* α-quartz SiO2, Si self-interstitial, charge +1, spin 1/2, about C1 symmetry, nucleus: O with 2 Si at 1.59 to 1.60 Å, part of the defect, 3.18 Å from the atom with the most spin: DD-PBE0 on HSE06 geometries (remark: the state is in doubt) isotropic ¹⁷O hyperfine coupling a -6.70 MHz, axial ¹⁷O hyperfine coupling b (A∥ = a + 2b) -2.52 MHz, quadrupole coupling eQVzz/h of ¹⁷O -4.95 MHz, net spin on the atom (in its Voronoi cell) 0.011 electrons
* monoclinic HfO2 [P21/c], Ru replacing Hf, charge +2, spin 1, about C1 symmetry, nucleus: O with 1 Ru at 1.91 Å and 2 Hf at 2.19 Å, 1.91 Å from the atom with the most spin: r2SCAN on HSE06 geometries (remark: in a test radical the isotropic part was over 25% off the all-electron value) isotropic ¹⁷O hyperfine coupling a -13.6 MHz, axial ¹⁷O hyperfine coupling b (A∥ = a + 2b) -13.0 MHz
* α-Al2O3 [R-3c], C on O's site, charge -1, spin 1/2, about C2 symmetry, nucleus: O with 4 Al at 1.84 to 1.99 Å, 2.79 Å from the atom with the most spin, mean of 2 alike: DD-PBE0 on HSE06 geometries isotropic ¹⁷O hyperfine coupling a -3.61 MHz, axial ¹⁷O hyperfine coupling b (A∥ = a + 2b) -1.75 MHz, quadrupole coupling eQVzz/h of ¹⁷O 2.98 MHz, net spin on the atom (in its Voronoi cell) 0.010 electrons
* HfZrO4 [Pc], Al on Hf's site next to a vacancy of O, polar orthorhombic phase, Hf and Zr in alternate (001) planes, charge 0, spin 1/2, on the O site with 2 Hf and 2 Zr at a mean 2.19 Å, about C1 symmetry, nucleus: O with 1 Al at 2.01 Å, 2 Zr at 2.19 to 2.46 Å and 1 Hf at 2.21 Å, 2.21 Å from the atom with the most spin: DD-PBE0 on HSE06 geometries isotropic ¹⁷O hyperfine coupling a -8.05 MHz, axial ¹⁷O hyperfine coupling b (A∥ = a + 2b) -2.15 MHz, quadrupole coupling eQVzz/h of ¹⁷O -1.24 MHz, net spin on the atom (in its Voronoi cell) 0.035 electrons
* monoclinic ZrO2 [P21/c], Ti replacing Zr, charge +2, spin 1, about C1 symmetry, nucleus: O with 1 Ti at 2.17 Å, 2 Zr at 2.19 to 2.20 Å and 3 O at 2.38 to 2.48 Å, 2.47 Å from the atom with the most spin: r2SCAN on HSE06 geometries (remark: a lower, rearranged state exists; in a test radical the isotropic part was over 25% off the all-electron value) isotropic ¹⁷O hyperfine coupling a -42.2 MHz, axial ¹⁷O hyperfine coupling b (A∥ = a + 2b) -50.4 MHz
* monoclinic InGaZnO4 [P2/m], defect pair of a vacant O site and Li replacing Zn, Ga and Zn ordered in rows, charge 0, spin 1/2, on the O site with 3 In and 1 Zn at a mean 2.12 Å, about Cs symmetry, nucleus: O with 1 Zn at 2.03 Å and 3 In at 2.13 to 2.19 Å, 3.94 Å from the atom with the most spin: DD-PBE0 on HSE06 geometries (remark: this charge is never the stable one) isotropic ¹⁷O hyperfine coupling a -80.6 MHz, axial ¹⁷O hyperfine coupling b (A∥ = a + 2b) -11.3 MHz, quadrupole coupling eQVzz/h of ¹⁷O 1.36 MHz, net spin on the atom (in its Voronoi cell) 0.075 electrons